DFT results

HSE06 with spin–orbit coupling gives hole carriers in InGeO$_{3}$ in C2/c, no. 15 a thermoelectric power at 900 K and a carrier density of 1e+18 cm⁻³ of 776 μV/K, a thermoelectric power at 900 K and a carrier density of 1e+19 cm⁻³ of 578 μV/K, a thermoelectric power at 900 K and a carrier density of 1e+20 cm⁻³ of 380 μV/K and a thermoelectric power at 900 K and a carrier density of 1e+21 cm⁻³ of 187 μV/K.

DFT (r2SCAN) gives UCa$_{3}$O$_{6}$ in R$\bar{3}$, no. 148 (at 300 kelvin) an ω at 50% κ$_{ph}$ accumulation of 55 cm-1 and an ω at 90% κ$_{ph}$ accumulation of 172 cm-1.

r2SCAN with spin–orbit coupling predicts that hole carriers in SrBa$_{2}$TeO$_{6}$ in R$\bar{3}$, no. 148 has a peak relaxation-time-normalized power factor at 300 K of 24 ×10¹⁰ W/(m K² s), a peak relaxation-time-normalized power factor at 600 K of 30 ×10¹⁰ W/(m K² s) and a peak relaxation-time-normalized power factor at 900 K of 34 ×10¹⁰ W/(m K² s).

PBEsol with spin–orbit coupling gives MoW$_{3}$ in I4/mmm, no. 139 a resistivity temperature coefficient α at 300 K of 0.37 % per K, a 77 K resistivity of 0.77 μΩ-cm, a 8 nm wire resistivity at 300 K along the best of three axes of 17 μΩ-cm, an electronic mean free path λ at T = 300 K weighted by contribution to the current of 16 nm, a τ$_{Drude}$ (300 K) of 16 fs and an electronic part of the thermal conductivity at 300 K derived from the electrical resistivity via the W–F law of 120 W/mK.